Calculated properties

orthorhombic KGaGeSe4 (Pnnm) was studied in r²SCAN+rVV10, where its magnetic moment equals 0.00 μB per atom.
hexagonal LaRh6Ge4 (P-6m2) was studied in r²SCAN, where its magnetic moment equals 0.00 μB per atom.